crystal & space group & method & bulk modulus [GPa] \\
\hline
Zr₅Pb₃O & P6₃/mcm, no. 193 & DFT-r2SCAN & 119 \\